First-principles data

## cobalt disilicide (CoSi2), type-B ledge (close-packed, with a triangular microfacet as its riser) on the (111)-oriented surface, fluorite structure, unreconstructed, terraces terminated by a complete Si-Co-Si trilayer, single-layer step, from vicinal (553) with terrace width 14.1 Å, third most stable edge termination in PBEsol at mid-range chemical potentials, lowest-coordinated atom 4-fold Co, Si deficit of 1 per period relative to bulk plus terraces
LDA on rescaled PBEsol geometries results
remark: the same calculation in r2SCAN+rVV10 missed its lab check
formation energy per step period at the center of the chemical potential range bounded by the pure elements: 1664 meV
step energy per unit length at chemical potentials midway between the pure-element limits: 445.2 meV/Å
step formation energy per period in the Co-rich limit (μ_Co of pure Co): 1203 meV
step formation energy per period in the Si-rich limit (μ_Si of pure Si): 2126 meV

## Al3Sc, open step along [11-2] on the (111) surface, L12 structure, unreconstructed, one layer high, from the vicinal (132) surface with terraces 5.8 Å wide, second lowest-energy edge termination in PBEsol at midway chemical potentials, whose least coordinated atom is Al with 6 neighbours, with 0.33 fewer Sc atoms per period than the crystal and its terraces would have
RPBE on rescaled PBEsol geometries results
remark: the same calculation in r2SCAN+rVV10 missed its lab check
formation energy per step period at the center of the chemical potential range bounded by the pure elements: 1452 meV
step energy per unit length at chemical potentials midway between the pure-element limits: 143.3 meV/Å
step formation energy per period in the Al-rich limit (μ_Al of pure Al): 1163 meV
step formation energy per period in the Sc-rich limit (μ_Sc of pure Sc): 1742 meV

## molybdenum (Mo) (No. 229), [010]-oriented step edge on the (100) face, one atomic layer in height, derived from (301) without reconstruction, steps separated by terraces of width 4.7 Å
r2SCAN+rVV10 on rescaled PBEsol geometries results
remark: this method missed its lab check; not converged with the slab's thickness or the k-mesh
ledge formation energy per edge repeat unit: 60 meV
E_step per unit length: 19.1 meV/Å

## RuAl (Pm-3m), step along [001] on the (110) surface, unreconstructed, one layer high, from the vicinal (210) surface with terraces 6.3 Å wide, second lowest-energy edge termination in PBEsol at midway chemical potentials, whose least coordinated atom is Ru with 8 neighbours, with 0.5 fewer Al atoms per period than the crystal and its terraces would have
PBEsol results
remark: the same calculation in r2SCAN+rVV10 missed its lab check; the unreconstructed terrace may be unstable against steps
formation energy per step period at the center of the chemical potential range bounded by the pure elements: 1326 meV
step energy per unit length at chemical potentials midway between the pure-element limits: 445.4 meV/Å
step formation energy per period in the Ru-rich limit (μ_Ru of pure Ru): 1019 meV
step formation energy per period in the Al-rich limit (μ_Al of pure Al): 1633 meV

## tungsten disilicide (WSi2), [1-10]-oriented step edge on the (110) face, C11b structure, unreconstructed, one layer high, from the vicinal (1 1 -1) surface with terraces 7.8 Å wide, lowest-energy edge termination in PBEsol at midway chemical potentials, whose least coordinated atom is Si with 5 neighbours, with 1 more Si atom per period than the crystal and its terraces would have
r2SCAN+rVV10 on rescaled PBEsol geometries results
remark: this method missed its lab check; not converged with the slab's thickness or the k-mesh; the unreconstructed terrace may be unstable against steps
formation energy per step period at the center of the chemical potential range bounded by the pure elements: -28 meV
step energy per unit length at chemical potentials midway between the pure-element limits: -6.2 meV/Å
step formation energy per period in the W-rich limit (μ_W of pure W): 219 meV
step formation energy per period in the Si-rich limit (μ_Si of pure Si): -275 meV

## nickel monoaluminide (NiAl) (No. 221), [001]-oriented step edge on the (110) face, unreconstructed single-layer step, vicinal (320) surface, terrace width 10.1 Å, second most stable edge termination in PBEsol at mid-range chemical potentials, lowest-coordinated atom Ni (CN 8), deficit of 0.5 Al atoms per period relative to bulk and terraces
RPBE on rescaled PBEsol geometries results
remark: the same calculation in r2SCAN+rVV10 missed its lab check
formation energy per step period at the center of the chemical potential range bounded by the pure elements: 729 meV
step energy per unit length at chemical potentials midway between the pure-element limits: 250.2 meV/Å
step formation energy per period in the Ni-rich limit (μ_Ni of pure Ni): 407 meV
step formation energy per period in the Al-rich limit (μ_Al of pure Al): 1052 meV

## iridium (Ir) (No. 225), type-B ledge (close-packed, with a triangular microfacet as its riser) on the (111)-oriented surface, one atomic layer in height, derived from (221) without reconstruction, steps separated by terraces of width 7.8 Å
RPBE on rescaled PBEsol geometries results
remark: the same calculation in r2SCAN+rVV10 missed its lab check
ledge formation energy per edge repeat unit: 527 meV
E_step per unit length: 191.7 meV/Å

## rhodium (Rh) (No. 225), [011]-oriented step edge on the (100) face, one atomic layer in height, derived from (5 -1 1) without reconstruction, steps separated by terraces of width 6.7 Å
RPBE on rescaled PBEsol geometries results
remark: the same calculation in r2SCAN+rVV10 missed its lab check
ledge formation energy per edge repeat unit: 163 meV
E_step per unit length: 59.9 meV/Å